Computed values

Ce-doped m-Hf0.5Zr0.5O2 (P21/c), 12.5 cat% Ce, clamped to the polar phase's (001) plane at -2% biaxial strain, in its own lowest orientation, one quasi-random Hf14Zr14Ce4O64 cell | r2SCAN+rVV10 (remark: the monoclinic phase is strongly distorted) | mean Bader charge on Ce atoms 2.41 e | mean Bader charge on Hf atoms 2.72 e | mean Bader charge on Zr atoms 2.68 e | mean Bader charge on O atoms -1.33 e
antipolar orthorhombic (Pbca) Hf0.5Zr0.5O2 with Ce on 6.25% of the cation sites, clamped to the polar phase's (001) plane at -1% biaxial strain, in its own lowest orientation, one quasi-random Hf15Zr15Ce2O64 cell | r2SCAN+rVV10 | mean Bader charge on Ce atoms 2.41 e | mean Bader charge on Hf atoms 2.73 e | mean Bader charge on Zr atoms 2.69 e | mean Bader charge on O atoms -1.34 e
polar orthorhombic (Pca21) ZrO2 with Ce on 12.5% of the cation sites, stress-free, one quasi-random Zr28Ce4O64 cell | r2SCAN+rVV10 | mean Bader charge on Ce atoms 2.41 e | mean Bader charge on Zr atoms 2.69 e | mean Bader charge on O atoms -1.33 e
Ce-doped m-Hf0.5Zr0.5O2 (P21/c), 12.5 cat% Ce, stress-free, one quasi-random Hf14Zr14Ce4O64 cell | r2SCAN+rVV10 | mean Bader charge on Ce atoms 2.41 e | mean Bader charge on Hf atoms 2.72 e | mean Bader charge on Zr atoms 2.68 e | mean Bader charge on O atoms -1.33 e